First-principles data

crystal; space group; lab value; functional; remark; formation energy [eV/atom]
MgGeP2 (magnesium germanium diphosphide); R-3m; -; SevenNet-l3i5 (machine-learned potential); -; -0.12
CaCrO4 (calcium chromate(VI)); I4_1/amd; formation enthalpy -2.3822 eV/atom (single crystal, 298 K); LDA; doubtful: it includes the strain energy of another functional's geometry; -2.78
Y2LuB6; R-3m; -; PBEsol; -; -0.66
IrRhAl2; P4/mmm; -; r²SCAN; -; -1.11
NbAlC; P4/nmm; -; PBEsol; -; -0.28
TiSi2C3; P3m1; -; PET-OMat-S (machine-learned potential); -; -0.13
D022 niobium trialuminide; -; -; PBEsol; -; -0.43
Cd3HgS4; P-43m; -; PBEsol; -; -0.51
TiNbN; P3m1; -; PBEsol; -; -1.23
Zr3TiN4; Pm-3m; -; LAK; doubtful: it includes the strain energy of another functional's geometry; -1.77
MoTaW2; P4mm; -; optB88-vdW; -; -0.11
Pb2HgTe3; P-3m1; -; WC; -; -0.29
SrZn2As2; P-3m1; -; vdW-DF-C09; doubtful: it includes the strain energy of another functional's geometry; -0.66
BeZnS2; P-4m2; -; RPBE; -; -0.85
InB3P4; P-4m2; -; r2SCAN+D3(BJ); doubtful: it includes the strain energy of another functional's geometry; -0.19
TiZrVC2; R3m; -; PBEsol; -; -0.62